PBEsol ΔSCF on r2SCAN+rVV10 geometries run on bare α-Al2O3(0001), surface Al atom (bonded to 5 O; 0.7 Å below the adsorbate-free surface's top heavy atom) beside reacted SiF2 (split into Si (on O) and 2 × F (on Al)), coverage 0.73 per nm² (remark: its lab check passed, but had no case like this; other products may be lower) finished: XPS chemical shift of Al 2p3/2 from the substrate component = 0.10 eV
PBEsol ΔSCF on r2SCAN+rVV10 geometries run on bare RuAl(110), surface Al atom (bonded to 6 Ru and 3 Al, and to N of the adsorbate; 0.2 Å above the adsorbate-free surface's top heavy atom) beside intact adsorbed ZrCp(NMe2)3, coverage 1.00 per nm² (remark: its lab check passed, but had no case like this) finished: XPS chemical shift of Al 2p3/2 from the substrate component = 0.61 eV
RPBE ΔSCF on r2SCAN+rVV10 geometries run on clean (110) surface of NiAl, surface Al atom (bonded to 6 Ni and 4 Al, and to Cl of the adsorbate; level with the adsorbate-free surface's top heavy atom) beside reacted Si2Cl6 (split into Cl5Si2 (on Ni) and Cl (on Al and Ni)), coverage 1.08 × 10¹⁴ cm⁻² (remark: its lab check passed, but had no case like this; other products may be lower) finished: XPS chemical shift of Al 2p3/2 from the substrate component = 0.50 eV
r2SCAN ΔSCF on r2SCAN+rVV10 geometries run on clean (10-10) surface of AlN, surface Al atom (bonded to 3 N, and to F of the adsorbate; level with the adsorbate-free surface's top heavy atom; Al-N 1.81 to 1.90 Å, Al-adsorbate F 1.82 Å; one of 2 alike) beside intact adsorbed WF6, coverage 1.08 × 10¹⁴ cm⁻² (remark: its lab check passed, but had no case like this; partly dissociated, with a bond stretched by over 18%; at best metastable, as a reacted form is lower) finished: XPS chemical shift of Al 2p3/2 from the substrate component = 0.87 eV, initial-state part of BE(Al 2p3/2) − BE(substrate Al 2p3/2) = 0.58 eV, Al 2p3/2 XPS shift due to final-state effects, measured from the substrate's own peak = 0.29 eV